Calculated properties

rev-vdW-DF2 run on Ni(CH2CHCH2)2 adsorbed on Si-terminated NiSi2(111) precovered with 5.2 I per nm², 1.15 nm² cell finished: shortest bond from adsorbate Ni to surface Si = 2.28 Å, shortest bond from adsorbate Ni to surface Ni = 2.72 Å, shortest bond from adsorbate C to surface Si = 1.91 Å, longest Ni-C bond length within the adsorbate = 2.19 Å, longest C-C bond length within the adsorbate = 1.50 Å
rev-vdW-DF2 run on NiCl/NiSi(111) adsorption system (Ni/Si-terminated, 5.2 CH₃/nm² preadsorbed), lateral cell area: 1.16 nm² finished: shortest bond from adsorbate Ni to surface Si = 2.22 Å, shortest bond from adsorbate Ni to surface Ni = 2.46 Å, shortest bond from adsorbate Cl to surface Ni = 2.49 Å, Ni-Cl bond length within the adsorbate = 2.20 Å